Relaxed structures from a DFT study of these cases:
- an O vacancy with added F near the interface of amorphous Al2O3 on amorphous SiO2
- an O vacancy near the interface of amorphous Al2O3 on amorphous SiO2

They can include metastable forms and reference structures, such as a clean host or a free molecule. Learned potentials proposed many of the starting structures, and made any amorphous part.

A periodic cell (Al52FO147Si35, net moment 1 μB), relaxed in r2SCAN:
235
Lattice="11 0 0 0 11 0 0 0 24.3453" pbc="T T T"
Al 2.385 8.435 0.014
Al 5.356 1.004 0.115
Al 2.489 2.899 0.108
O 2.874 6.336 0.177
Si 7.131 7.413 0.237
O 4.189 8.712 0.324
O 1.025 1.958 0.354
Si 8.906 5.159 0.446
O 4.057 2.144 0.484
Al 6.001 4.804 0.58
O 2.384 10.312 0.574
Al 0.871 0.221 0.745
Al 10.51 2.82 0.868
O 9.445 1.538 1.2
O 7.654 4.354 1.163
O 6.067 6.54 1.159
Al 9.862 7.753 1.212
O 8.107 8.317 1.22
Al 3.843 10.017 1.588
O 5.155 0.188 1.717
O 2.61 3.681 1.737
O 9.543 6.046 1.691
O 1.857 8.013 1.656
Al 2.371 6.334 1.906
O 5.423 4.082 2.053
Al 4.149 2.938 2.163
O 10.894 3.563 2.428
O 0.625 10.874 2.499
Al 8.507 1.291 2.594
O 10.527 8.521 2.583
Al 7.434 9.102 2.799
O 7.516 10.845 2.792
Al 5.424 6.791 2.892
O 5.825 8.472 2.916
Al 1.27 9.194 2.856
Al 7.112 4.116 3.018
O 1.187 5.558 2.956
O 7.073 2.277 3.112
Al 10.289 5.152 3.065
O 3.677 6.462 3.147
Al 1.515 3.708 3.168
O 3.068 9.872 3.155
Al 5.92 0.862 3.253
O 4.377 1.963 3.61
O 8.729 4.4 3.745
Al 0.299 0.861 3.92
O 6.305 5.593 3.901
O 9.608 1.419 3.994
O 1.56 2.06 3.987
O 8.411 8.371 4.058
Al 10.217 7.978 4.301
O 2.807 4.069 4.363
O 10.209 6.242 4.455
O 0.992 8.535 4.482
O 5.545 10.797 4.647
Al 3.003 5.76 4.724
Al 3.855 10.283 4.667
Al 3.131 2.357 4.985
O 0.258 10.877 5.439
Al 9.373 2.409 5.452
Al 9.136 5.148 5.457
O 3.007 0.554 5.58
O 10.682 3.574 5.587
O 3.536 8.81 5.608
Al 6.165 5.905 5.731
Al 7.771 8.165 5.711
O 4.351 5.696 5.813
O 7.925 6.372 5.926
Al 1.866 8.327 5.955
O 8.287 3.625 6.138
O 1.93 6.564 6.078
O 6.024 7.717 6.072
O 7.954 9.972 6.101
O 9.92 8.413 6.159
Al 6.484 10.985 6.191
Al 9.682 10.393 6.398
O 6.51 1.629 6.538
Al 1.615 0.157 6.562
O 9.518 1.188 6.712
O 3.412 3.017 6.695
Al 4.688 8.492 6.897
O 6.034 4.576 7.051
O 10.039 5.571 7.069
Al 7 3.12 7.171
O 5.576 9.967 7.244
Al 10.745 3.999 7.291
Al 4.281 4.559 7.265
O 1.672 9.529 7.344
Al 10.063 7.24 7.519
O 1.246 1.433 7.708
O 1.386 4.265 7.792
Al 1.837 5.959 7.791
O 10.055 10.391 8.183
Al 10.52 1.194 8.297
Al 2.425 2.838 8.265
O 3.509 5.885 8.334
O 9.981 2.925 8.519
O 0.589 7.098 8.458
O 8.824 7.954 8.612
O 3.974 8.763 8.551
F 8.108 5.356 8.906
O 7.136 3.023 8.991
O 4.135 3.624 9.001
Al 2.4 9.391 9.014
Al 5.657 9.628 8.99
Al 8.851 9.642 9.23
O 7.285 10.426 9.282
Al 7.624 6.909 9.378
O 6.194 7.947 9.641
O 5.023 0.179 9.688
Al 8.772 3.148 9.785
Al 5.688 3.635 9.861
O 1.853 2.738 9.971
O 2.432 10.86 9.991
Al 3.659 5.375 10.148
O 10.883 0.934 10.178
O 1.741 5.478 10.231
Al 0.709 6.921 10.256
Al 6.628 0.739 10.407
O 5.553 5.288 10.419
O 1.888 8.269 10.376
O 8.396 1.465 10.62
Al 1.597 1.235 10.844
O 9.321 9.941 10.869
O 9.715 4.038 10.966
O 7.76 6.747 11.124
O 10.306 7.28 11.148
Al 4.018 10.84 11.094
Si 9.639 0.464 11.154
O 5.881 2.437 11.177
O 3.982 6.901 11.151
Al 5.832 6.983 11.248
Al 1.486 3.962 11.306
O 3.29 4.143 11.728
Si 2.931 8.027 11.675
O 3.711 9.361 11.941
O 5.908 10.942 11.883
O 3.098 1.013 12.059
Si 9.036 7.101 12.112
O 0.893 2.332 12.234
O 7.579 3.984 12.311
Si 9.164 4.311 12.472
O 0.867 4.957 12.631
O 9.964 0.735 12.699
Si 6.396 2.99 12.671
O 1.992 7.393 12.812
O 6.012 7.752 12.82
O 9.257 5.799 13.042
O 8.582 8.277 13.118
Si 3.664 4.029 13.325
Si 10.723 2.025 13.355
O 5.276 3.883 13.409
Si 6.122 0.245 13.463
O 6.883 1.696 13.518
O 9.744 3.272 13.539
Si 1.608 5.996 13.589
Si 3.241 1.105 13.698
Si 7.097 8.415 13.804
O 3.086 2.679 14.039
O 4.672 0.503 14.127
O 3.026 5.309 14.087
O 6.893 10.017 14.121
O 2.143 0.187 14.434
O 0.633 6.434 14.775
O 0.108 1.649 14.862
O 7.088 7.727 15.267
Si 1.076 0.589 15.592
Si 10.952 6.518 16.217
O 0.29 10.319 16.154
O 9.771 5.429 16.443
O 10.303 7.982 16.471
O 1.849 1.304 16.79
Si 6.868 7.839 16.858
O 5.387 7.285 17.209
O 1.124 6.265 17.288
Si 10.682 9.327 17.277
O 7.084 9.415 17.317
O 8.141 1.19 17.598
O 7.783 6.727 17.597
O 1.691 3.723 17.669
Si 8.827 5.516 17.769
O 3.176 8.284 17.889
O 8.175 4.015 17.96
O 9.445 10 18.043
Si 1.864 2.195 18.117
Si 7.956 10.594 18.078
Si 1.857 5.218 18.253
O 3.418 5.661 18.253
Si 4.21 7.089 18.266
O 0.698 8.97 18.465
Si 7.999 2.52 18.591
O 3.292 1.99 18.858
O 9.756 6.045 18.994
Si 2.205 8.969 18.977
O 0.738 1.658 19.18
O 6.51 2.286 19.224
O 2.659 10.481 19.204
O 7.287 10.772 19.556
O 1.124 5.212 19.708
O 9.049 2.426 19.848
O 4.721 7.253 19.814
Si 3.33 0.754 19.909
O 4.834 0.397 20.238
Si 6.333 0.955 20.155
Si 10.683 5.718 20.284
O 2.345 8.099 20.334
Si 0.784 1.349 20.792
Si 3.682 7.513 21.041
O 9.739 4.686 21.087
O 2.365 1.153 21.174
Si 9.599 3.114 21.226
O 10.924 0.083 21.285
O 0.005 6.827 21.376
O 0.101 2.592 21.554
O 6.642 1.365 21.655
O 3.39 6.192 21.906
O 4.32 8.634 22.015
O 9.894 8.94 22.151
O 8.612 2.8 22.46
Si 0.016 7.854 22.608
Si 10.078 10.484 22.552
O 8.641 0.186 22.751
Si 7.72 1.504 22.833
O 1.518 8.378 22.893
O 2.497 4.062 23.217
Si 3.436 5.359 23.29
Si 5.066 9.151 23.321
O 5.15 10.723 23.345
O 6.473 8.355 23.487
O 4.968 4.902 23.589
O 8.025 6.23 23.889
O 10.823 10.499 23.969
O 10.527 7.316 24.055
O 6.879 1.751 24.185
O 10.014 4.186 24.241

A periodic cell (Al52FO147Si35, charge +1), relaxed in r2SCAN:
235
Lattice="11 0 0 0 11 0 0 0 24.3453" pbc="T T T"
Al 5.451 1.062 0.073
Al 2.504 2.846 0.054
O 0.954 2.024 0.222
O 3.999 8.943 0.234
O 3.051 6.107 0.326
Si 7.077 7.481 0.254
O 4.126 2.168 0.433
Si 8.859 5.247 0.448
Al 5.964 4.864 0.592
O 2.207 10.597 0.617
Al 0.511 0.391 0.833
Al 10.526 2.921 0.816
O 9.702 1.435 1.246
O 7.624 4.421 1.171
O 6.024 6.598 1.183
Al 9.865 7.803 1.17
O 8.099 8.37 1.21
O 1.837 8.134 1.544
Al 3.731 10.25 1.518
O 5.179 0.243 1.687
O 2.57 3.509 1.736
O 9.504 6.113 1.699
Al 2.386 6.468 1.873
Al 4.161 2.925 2.125
O 5.4 4.114 2.062
O 10.875 3.609 2.41
Al 8.569 1.302 2.568
O 10.535 8.535 2.563
O 0.552 10.91 2.577
Al 7.469 9.128 2.8
Al 1.257 9.255 2.825
O 7.556 10.874 2.767
O 1.203 5.603 2.873
Al 5.405 6.834 2.914
O 7.123 2.305 3.044
Al 7.112 4.159 3.003
Al 10.295 5.209 3.033
O 5.886 8.482 3.016
Al 1.52 3.749 3.135
O 3.062 9.96 3.114
Al 5.96 0.894 3.22
O 3.647 6.588 3.189
O 4.398 1.985 3.602
O 8.729 4.457 3.737
O 6.285 5.616 3.911
Al 0.295 0.915 3.977
O 9.598 1.455 4.018
O 1.544 2.116 4.03
O 8.459 8.423 4.067
O 2.805 4.128 4.344
Al 10.246 7.999 4.285
O 1.018 8.571 4.45
O 10.256 6.264 4.455
Al 3.881 10.335 4.62
O 5.579 10.841 4.63
Al 3.014 5.812 4.724
Al 3.135 2.405 4.964
Al 9.161 5.173 5.442
Al 9.365 2.436 5.476
O 0.272 10.898 5.467
O 3.028 0.582 5.566
O 10.675 3.599 5.6
O 3.56 8.857 5.572
Al 6.179 5.929 5.732
Al 7.784 8.19 5.696
O 4.354 5.757 5.825
O 7.948 6.407 5.894
Al 1.886 8.377 5.922
O 8.291 3.666 6.136
O 1.946 6.627 6.101
O 6.057 7.733 6.148
O 7.972 9.986 6.117
Al 6.509 0.019 6.179
O 9.97 8.443 6.16
Al 9.705 10.406 6.409
O 6.557 1.659 6.538
Al 1.647 0.182 6.556
O 9.527 1.204 6.724
O 3.418 3.054 6.676
Al 4.7 8.555 6.866
O 6.031 4.593 7.025
O 10.047 5.601 7.077
Al 7.017 3.158 7.176
O 5.584 10.019 7.234
Al 10.747 4.028 7.297
Al 4.286 4.591 7.257
O 1.705 9.549 7.328
Al 10.077 7.27 7.516
O 1.276 1.45 7.704
O 1.394 4.292 7.779
Al 1.84 5.986 7.807
O 10.091 10.409 8.187
Al 10.551 1.212 8.295
Al 2.44 2.87 8.25
O 3.514 5.903 8.338
O 9.999 2.937 8.52
O 0.598 7.138 8.46
O 3.985 8.775 8.511
O 8.828 8.002 8.59
F 8.001 5.462 8.785
O 7.168 3.067 8.992
O 4.162 3.634 8.981
Al 2.42 9.405 9.004
Al 5.676 9.652 8.974
Al 8.876 9.676 9.229
O 7.306 10.447 9.274
Al 7.635 6.977 9.385
O 6.197 7.982 9.634
O 5.041 0.182 9.684
Al 8.794 3.117 9.798
Al 5.707 3.655 9.861
O 1.868 2.761 9.95
O 2.453 10.88 9.961
O 10.903 0.948 10.173
Al 3.668 5.389 10.151
O 1.742 5.5 10.209
Al 0.718 6.947 10.265
Al 6.641 0.739 10.422
O 5.558 5.303 10.42
O 1.904 8.291 10.361
O 8.419 1.462 10.622
Al 1.621 1.259 10.828
O 9.71 4.071 10.94
O 9.344 9.951 10.868
O 7.766 6.768 11.116
O 3.991 6.921 11.137
O 10.298 7.301 11.131
Al 4.037 10.857 11.091
Si 9.671 0.47 11.164
O 5.902 2.433 11.158
Al 1.496 3.98 11.294
Al 5.84 6.989 11.256
O 3.302 4.161 11.702
Si 2.941 8.043 11.667
O 3.725 9.376 11.92
O 5.918 10.938 11.882
O 3.11 1.036 12.031
Si 9.04 7.12 12.115
O 0.908 2.357 12.21
O 7.589 3.98 12.29
Si 9.17 4.324 12.458
O 0.877 4.98 12.611
O 10.006 0.745 12.701
Si 6.411 2.983 12.663
O 1.989 7.406 12.786
O 6.018 7.744 12.829
O 9.262 5.81 13.029
O 8.577 8.285 13.125
Si 3.676 4.037 13.305
Si 10.755 2.047 13.354
O 5.285 3.878 13.383
Si 6.123 0.24 13.468
O 6.894 1.688 13.505
O 9.758 3.281 13.512
Si 1.624 6.008 13.581
Si 3.236 1.114 13.677
Si 7.094 8.406 13.83
O 3.083 2.69 14.011
O 4.665 0.515 14.108
O 3.05 5.326 14.055
O 6.879 10.01 14.132
O 2.12 0.178 14.361
O 0.671 6.437 14.78
O 0.155 1.692 14.859
O 7.088 7.72 15.29
Si 1.086 0.571 15.559
O 0.24 10.333 16.101
Si 0.019 6.474 16.241
O 9.814 5.407 16.43
O 10.411 7.946 16.526
O 1.938 1.215 16.745
Si 6.893 7.789 16.895
O 1.184 6.129 17.287
O 5.438 7.173 17.256
Si 10.728 9.335 17.276
O 7.093 9.363 17.37
O 8.179 1.134 17.591
O 7.854 6.696 17.601
O 1.649 3.577 17.735
Si 8.882 5.469 17.764
O 3.155 8.063 17.839
O 8.24 3.963 17.93
Si 1.893 2.04 18.12
O 9.469 9.939 18.06
Si 7.985 10.548 18.105
Si 1.895 5.082 18.271
O 3.472 5.481 18.256
Si 4.232 6.93 18.277
O 0.803 9.096 18.439
Si 8.061 2.475 18.571
O 3.31 1.9 18.892
Si 2.306 8.896 18.919
O 9.807 5.956 19.009
O 0.786 1.344 19.116
O 3.004 10.325 19.076
O 6.573 2.277 19.209
O 7.34 10.767 19.592
O 1.179 5.139 19.731
O 9.119 2.364 19.826
O 4.7 7.154 19.831
Si 3.428 0.63 19.896
Si 6.417 0.981 20.185
Si 10.73 5.619 20.297
O 2.35 8.074 20.315
O 4.924 0.453 20.362
Si 0.831 1.177 20.752
O 2.382 0.855 21.137
O 9.789 4.589 21.117
Si 3.68 7.505 21.054
Si 9.757 3.003 21.187
O 10.849 0.082 21.407
O 0.313 2.576 21.353
O 0.054 6.731 21.389
O 6.796 1.467 21.654
O 4.328 8.707 21.934
O 3.395 6.25 22.006
O 9.881 8.837 22.123
O 8.968 2.524 22.515
Si 0.025 7.779 22.586
Si 10.023 10.357 22.607
O 1.495 8.408 22.846
Si 7.843 1.417 22.856
O 8.553 10.971 22.851
O 2.583 4.007 23.166
Si 3.511 5.311 23.32
Si 4.993 9.248 23.271
O 5.173 10.817 23.282
O 5.073 4.866 23.509
O 6.363 8.423 23.554
O 7.978 6.312 23.896
O 10.552 7.266 24.05
O 10.758 10.317 24.056
O 7.03 1.727 24.221
O 9.936 4.252 24.229
Al 2.172 8.899 24.311

A periodic cell (Al52FO147Si35, charge -1), relaxed in r2SCAN:
235
Lattice="11 0 0 0 11 0 0 0 24.3453" pbc="T T T"
Al 2.252 8.809 0.138
Al 5.497 0.971 0.195
Al 2.582 2.792 0.181
O 1.026 2.002 0.342
Si 7.14 7.397 0.333
O 3.254 6.025 0.442
O 4.084 8.967 0.364
Si 8.91 5.183 0.497
O 4.157 2.047 0.567
Al 6.033 4.858 0.73
Al 0.392 0.384 0.94
Al 10.661 2.971 0.937
O 1.79 10.279 0.9
O 8.208 8.377 1.143
Al 9.953 7.774 1.16
O 7.707 4.356 1.253
O 9.748 1.552 1.37
O 6.21 6.542 1.382
O 1.944 7.941 1.646
O 9.599 6.087 1.72
O 5.417 0.179 1.8
O 2.651 3.484 1.852
Al 2.668 6.423 2.025
Al 4.567 9.643 1.999
O 5.459 4.01 2.119
Al 4.221 2.834 2.24
O 0.052 3.772 2.482
O 10.61 8.602 2.488
O 5.926 8.646 2.631
O 0.505 0.033 2.74
Al 8.637 1.353 2.685
Al 7.644 9.182 2.683
Al 1.403 9.402 2.652
O 7.731 10.878 2.908
O 7.16 2.282 3.11
Al 7.101 4.097 3.095
Al 10.191 5.166 3.14
O 3.248 9.853 3.136
O 1.614 5.646 3.25
Al 1.684 3.81 3.3
O 3.897 6.687 3.314
Al 6.027 0.892 3.411
Al 5.635 6.98 3.389
O 4.463 1.904 3.716
O 8.723 4.421 3.81
O 8.504 8.271 3.903
Al 0.31 1.007 4.128
O 9.63 1.565 4.124
O 6.311 5.432 4.064
O 1.564 2.221 4.226
Al 10.373 8.009 4.225
O 3.1 4.094 4.449
O 1.085 8.668 4.363
O 10.278 6.25 4.499
O 5.553 10.591 4.553
Al 2.993 5.852 4.705
Al 3.851 10.203 4.758
Al 3.209 2.364 5.075
O 5.997 7.708 5.156
Al 7.747 8.111 5.485
O 3.038 0.522 5.638
Al 9.235 2.396 5.616
Al 9.135 5.106 5.551
O 3.519 8.717 5.643
O 0.255 10.944 5.558
O 10.505 3.637 5.724
O 6.631 1.455 5.942
Al 6.192 5.869 5.879
Al 1.808 8.368 5.912
O 4.315 5.998 5.999
O 7.949 6.41 5.955
O 8.039 9.848 5.971
O 1.836 6.601 6.065
O 10.09 8.416 6.113
Al 6.525 10.756 6.068
O 8.119 3.614 6.208
Al 9.724 10.331 6.438
Al 1.635 0.174 6.638
O 9.434 1.139 6.814
O 3.363 3.01 6.77
Al 4.758 8.046 6.787
Al 6.739 2.838 6.962
O 5.859 4.378 6.971
O 5.656 9.621 7.038
Al 4.146 4.63 7.323
O 9.88 5.564 7.252
O 1.624 9.533 7.33
Al 10.665 4.017 7.422
Al 9.949 7.291 7.524
O 1.205 1.438 7.765
O 1.327 4.291 7.796
Al 1.722 6.004 7.756
O 10.01 10.321 8.227
Al 2.359 2.87 8.339
Al 10.469 1.145 8.361
O 3.352 5.946 8.356
O 0.51 7.155 8.418
O 3.907 8.724 8.412
O 8.606 7.984 8.485
O 6.436 2.337 8.618
O 9.972 2.9 8.601
Al 5.496 9.653 8.817
Al 7.02 7.107 8.872
O 3.987 3.721 9.031
Al 2.382 9.361 8.97
O 7.161 10.561 8.961
Al 8.646 9.651 9.166
O 4.823 0.189 9.433
F 7.727 4.266 9.453
Al 5.756 3.721 9.595
O 6.05 8.269 9.839
Al 6.452 0.985 9.911
O 2.33 10.836 9.95
O 1.72 2.733 10.014
Al 8.957 3.196 10.007
Al 3.571 5.333 10.139
O 10.799 0.877 10.225
O 5.476 5.369 10.212
Al 0.654 6.955 10.205
O 1.606 5.482 10.254
O 1.857 8.262 10.34
O 8.343 1.546 10.448
O 7.644 6.699 10.79
O 9.034 9.99 10.821
Al 1.527 1.202 10.863
O 5.882 2.606 10.994
O 10.194 7.298 10.976
Al 4.002 10.863 10.97
Si 9.457 0.481 11.11
O 10.134 3.96 11.095
O 3.923 6.867 11.141
Al 5.788 7.002 11.163
Al 1.295 3.98 11.315
O 5.82 0.103 11.585
Si 2.917 8.033 11.627
O 3.211 4.17 11.667
Si 8.861 7.068 11.835
O 3.704 9.376 11.837
O 3.073 1.027 11.965
O 7.849 3.806 12.081
O 0.853 2.203 12.338
Si 6.471 3.053 12.454
Si 9.357 4.31 12.52
O 9.704 0.818 12.658
O 0.865 4.948 12.746
O 1.972 7.427 12.785
O 5.953 7.621 12.802
O 9.175 5.838 12.875
O 8.472 8.223 12.904
Si 6.096 0.282 13.175
O 5.401 4.042 13.176
Si 3.762 4.094 13.2
O 6.836 1.736 13.326
Si 10.631 1.942 13.397
Si 3.278 1.148 13.591
Si 1.683 6.025 13.591
O 9.827 3.313 13.681
Si 7.045 8.41 13.669
O 6.865 10.036 13.805
O 4.684 0.46 13.948
O 3.267 2.726 13.948
O 3.136 5.36 14.011
O 2.182 0.278 14.391
O 0.777 6.485 14.828
O 10.946 1.397 14.871
O 7.07 7.875 15.212
Si 1.121 0.556 15.578
Si 0.08 6.539 16.254
O 0.556 10.223 16.253
O 9.916 5.426 16.455
O 10.39 7.981 16.53
O 1.839 1.417 16.71
Si 6.944 7.908 16.817
O 1.244 6.298 17.336
O 5.495 7.348 17.301
Si 10.803 9.308 17.349
O 7.206 9.468 17.315
O 7.897 6.77 17.472
O 8.255 1.239 17.573
O 1.805 3.753 17.709
Si 8.918 5.555 17.736
O 8.241 4.066 17.92
O 3.266 8.288 17.992
O 9.568 10.065 18.042
Si 1.923 2.204 18.093
Si 8.071 10.651 18.075
Si 1.958 5.241 18.302
O 3.524 5.676 18.324
Si 4.319 7.107 18.359
Si 8.069 2.571 18.551
O 0.745 8.894 18.584
O 3.358 1.913 18.785
O 9.804 6.082 18.997
O 6.561 2.33 19.131
Si 2.259 8.912 19.085
O 0.812 1.65 19.16
O 2.677 10.431 19.327
O 7.385 10.859 19.547
O 1.17 5.213 19.726
O 9.098 2.49 19.826
Si 3.393 0.741 19.905
O 4.809 7.23 19.92
Si 6.386 1.031 20.11
O 4.914 0.399 20.186
Si 10.732 5.744 20.29
O 2.413 8.002 20.413
Si 0.867 1.403 20.788
O 9.76 4.735 21.099
O 2.452 1.217 21.16
Si 9.674 3.151 21.208
Si 3.759 7.473 21.154
O 10.988 0.174 21.334
O 0.103 6.844 21.374
O 0.209 2.699 21.474
O 6.626 1.568 21.592
O 4.332 8.694 22.049
O 3.522 6.191 22.087
O 10 8.967 22.072
O 8.534 0.124 22.47
O 8.756 2.736 22.462
Si 10.032 10.516 22.494
Si 0.098 7.887 22.592
Si 7.742 1.504 22.746
O 1.58 8.434 22.954
O 2.729 3.947 23.278
O 5.301 10.761 23.334
Si 3.665 5.248 23.416
Si 5.052 9.209 23.363
O 5.236 4.838 23.582
O 6.366 8.296 23.626
O 8.038 6.243 23.941
O 10.557 7.309 23.997
O 10.535 10.606 23.999
O 7.034 1.682 24.179
O 10.021 4.223 24.278

A periodic cell (Al52FO147Si35, net moment 1 μB), relaxed in r2SCAN:
235
Lattice="11 0 0 0 11 0 0 0 24.3453" pbc="T T T"
Al 2.209 8.844 0.094
Al 5.484 1.003 0.183
Al 2.544 2.816 0.184
Si 7.093 7.378 0.312
O 4.041 9.006 0.34
O 0.994 2.026 0.357
Si 8.913 5.197 0.487
O 3.254 6.037 0.459
O 4.09 2.013 0.55
Al 6.045 4.81 0.688
Al 0.35 0.411 0.93
O 1.748 10.306 0.875
Al 10.639 2.993 0.961
Al 9.925 7.79 1.095
O 8.167 8.364 1.104
O 7.724 4.354 1.256
O 9.72 1.575 1.389
O 6.173 6.514 1.379
O 1.878 7.962 1.597
O 9.58 6.111 1.718
O 5.417 0.237 1.817
O 2.648 3.495 1.88
Al 2.619 6.461 2.007
Al 4.552 9.696 1.954
O 5.478 3.917 2.053
Al 4.205 2.784 2.215
O 10.523 8.668 2.419
O 0.034 3.801 2.508
O 5.91 8.677 2.556
Al 7.643 9.185 2.64
Al 1.372 9.439 2.592
O 0.501 0.074 2.737
Al 8.647 1.341 2.724
O 7.729 10.871 2.942
Al 7.098 4.066 3.043
O 3.227 9.918 3.079
O 7.177 2.269 3.174
Al 10.148 5.187 3.151
Al 5.592 6.983 3.237
Al 1.679 3.861 3.317
O 1.578 5.694 3.261
O 3.848 6.735 3.301
Al 6.029 0.891 3.448
O 4.457 1.933 3.747
O 8.68 4.45 3.833
O 6.246 5.416 3.94
O 8.469 8.274 3.907
Al 0.343 1.04 4.132
O 9.655 1.579 4.149
Al 10.339 8.032 4.137
O 1.573 2.278 4.247
O 1.045 8.659 4.249
O 3.082 4.19 4.517
O 10.214 6.292 4.503
O 5.533 10.579 4.597
Al 2.92 5.954 4.703
Al 3.788 10.291 4.699
O 5.908 7.688 5.033
Al 3.209 2.434 5.098
Al 7.604 8.114 5.429
Al 9.259 2.43 5.627
Al 9.082 5.144 5.571
O 3.333 8.842 5.585
O 0.328 10.957 5.557
O 3.059 0.602 5.657
O 10.49 3.704 5.74
Al 6.117 5.803 5.675
Al 1.552 8.465 5.904
O 6.631 1.38 6.025
O 7.815 6.429 5.972
O 8.108 9.793 5.984
O 4.324 6.182 6.081
O 1.823 6.683 6.091
Al 6.55 10.676 6.107
O 8.106 3.61 6.231
O 10.366 8.461 6.152
Al 9.788 10.359 6.435
Al 4.526 8.077 6.613
Al 1.679 0.226 6.674
O 9.482 1.16 6.806
O 3.342 3.056 6.804
O 5.803 4.364 6.804
Al 6.716 2.826 6.958
O 5.8 9.33 6.994
O 9.844 5.628 7.248
Al 10.65 4.079 7.44
Al 4.154 4.629 7.366
O 1.623 9.599 7.383
Al 10.061 7.337 7.538
O 1.216 1.488 7.782
O 1.315 4.343 7.825
Al 1.77 6.04 7.772
O 10.049 10.357 8.224
O 3.916 8.675 8.326
Al 10.49 1.184 8.371
Al 2.338 2.906 8.361
O 3.389 5.94 8.392
O 0.563 7.15 8.478
O 8.739 7.99 8.535
O 6.409 2.343 8.624
O 9.983 2.936 8.616
Al 5.558 9.507 8.782
O 7.185 10.509 8.895
Al 2.42 9.363 8.974
O 4.019 3.725 9.057
Al 8.704 9.676 9.146
Al 7.395 6.956 9.16
O 4.874 0.054 9.401
F 7.746 4.243 9.484
Al 5.762 3.684 9.666
O 6.135 8.092 9.741
Al 6.476 0.931 9.884
O 1.746 2.737 10.04
O 2.379 10.839 9.952
Al 8.987 3.191 10.052
O 10.828 0.88 10.229
Al 3.595 5.31 10.19
O 5.519 5.326 10.289
O 1.657 5.47 10.305
Al 0.719 6.946 10.268
O 8.366 1.519 10.417
O 1.917 8.264 10.353
O 9.05 9.98 10.812
Al 1.565 1.195 10.88
O 7.761 6.658 10.917
O 5.913 2.569 11.028
Al 4.045 10.846 10.966
Si 9.485 0.47 11.107
O 10.174 3.955 11.131
O 10.28 7.283 11.084
O 3.963 6.861 11.151
Al 5.805 6.954 11.188
Al 1.331 3.963 11.361
O 5.869 0.086 11.564
O 3.255 4.15 11.699
Si 2.962 8.028 11.651
O 3.769 9.361 11.838
O 3.115 1.011 11.969
Si 8.975 7.05 11.975
O 7.898 3.784 12.089
O 0.886 2.174 12.358
Si 6.514 3.034 12.479
Si 9.403 4.277 12.569
O 9.721 0.801 12.652
O 0.907 4.923 12.791
O 2.013 7.405 12.79
O 6.016 7.635 12.782
O 9.238 5.795 12.981
O 8.546 8.21 13.002
Si 6.141 0.269 13.164
O 5.45 4.03 13.199
Si 3.808 4.078 13.234
O 6.886 1.715 13.335
Si 10.663 1.897 13.416
Si 3.318 1.128 13.602
Si 1.726 6.012 13.626
O 9.861 3.266 13.714
Si 7.081 8.409 13.701
O 6.919 10.032 13.791
O 4.728 0.436 13.929
O 3.313 2.705 13.965
O 3.183 5.35 14.035
O 2.23 0.259 14.408
O 0.812 6.498 14.842
O 10.97 1.326 14.874
O 7.041 7.874 15.23
Si 1.16 0.521 15.597
Si 0.081 6.534 16.257
O 0.605 10.186 16.27
O 9.908 5.423 16.419
O 10.384 7.973 16.527
O 1.85 1.412 16.72
Si 6.932 7.903 16.84
O 1.231 6.283 17.348
O 5.487 7.34 17.319
O 7.198 9.461 17.332
Si 10.801 9.296 17.353
O 7.894 6.76 17.464
O 8.247 1.234 17.567
O 1.777 3.742 17.727
Si 8.909 5.536 17.703
O 8.221 4.053 17.874
O 3.245 8.269 17.99
O 9.566 10.071 18.023
Si 1.906 2.194 18.11
Si 8.066 10.652 18.079
Si 1.951 5.23 18.314
O 3.518 5.66 18.33
Si 4.304 7.096 18.367
Si 8.051 2.572 18.534
O 0.722 8.876 18.601
O 3.337 1.919 18.814
O 9.801 6.037 18.965
O 6.541 2.328 19.11
Si 2.242 8.904 19.081
O 0.789 1.622 19.165
O 2.67 10.424 19.307
O 7.382 10.869 19.553
O 1.176 5.22 19.745
O 9.076 2.522 19.815
Si 3.375 0.727 19.913
O 4.793 7.23 19.929
Si 6.367 1.038 20.099
O 4.9 0.391 20.191
Si 10.725 5.751 20.269
O 2.392 8.003 20.414
Si 0.837 1.378 20.794
O 9.779 4.753 21.117
O 2.422 1.179 21.172
Si 9.661 3.17 21.199
Si 3.74 7.491 21.151
O 0.052 6.913 21.3
O 10.951 0.159 21.355
O 0.183 2.68 21.474
O 6.592 1.601 21.578
O 4.287 8.742 22.031
O 3.504 6.231 22.114
O 9.9 8.979 22.108
O 8.491 0.174 22.494
O 8.724 2.785 22.451
Si 9.973 10.531 22.512
Si 0.031 7.901 22.556
Si 7.704 1.562 22.734
O 1.501 8.471 22.932
O 2.694 3.978 23.295
Si 5.03 9.219 23.344
Si 3.647 5.268 23.421
O 5.354 10.755 23.357
O 5.214 4.837 23.564
O 6.3 8.245 23.601
O 7.987 6.214 23.937
O 10.508 7.256 23.947
O 10.473 10.607 24.024
O 6.986 1.774 24.164
O 10.028 4.238 24.282
